First-principles data

Crystal & Symmetry & System & Theory & Remark & Result \\
\hline
rhombohedral AgCuF₆ & R-3 & - & vdW-DF-C09 & doubtful: it includes the strain energy of another functional's geometry & energy of formation -1.2 eV/atom \\
rhombohedral CaSn₂Bi₂ & R-3m & (10-11) surface plane, 3.9 Å film & r2SCAN meta-GGA & - & surface energy 0.6 J/m2 \\
triclinic S₄O₁₅I₂ & P1 & Se_I (site 1 of 2), 16.7% Se & PBE0-1/3 & doubtful & theoretical widest gap near the Fermi level 3.719 eV \\
Ca3Pd2Au & P4/mmm & - & SCAN+rVV10 & doubtful & density of states within about 0.2 eV of the Fermi level 0.382 states/eV per atom \\
monoclinic BaAg₂SiS₂Te₂ & C2 & (100) surface plane, 10.7 Å film & HSE12s & - & ionization energy 5.8 eV \\
orthorhombic Pt₂B & Pnnm & (010) surface plane, 11.2 Å film & r2SCAN meta-GGA & - & mean distance to the nearest neighbour 2.126 Å; distance between the film's outermost nuclei 10.03 Å; shortest distance between two atoms 2.082 Å \\
tetragonal ordered In₀.₄Ga₀.₆N & I-4m2 & P_N (site 2 of 3), 1 in 25 & r2SCAN meta-GGA & - & substitution energy 1.3 eV \\
hexagonal SrRh₆Ge₃Si & P-6m2 & neutral Ge_Rh (12-fold site), 33-atom cell & r2SCAN meta-GGA & - & mean outward shift of the defect site's first shell of neighbours 0.025 Å; largest shift of a host atom 0.158 Å \\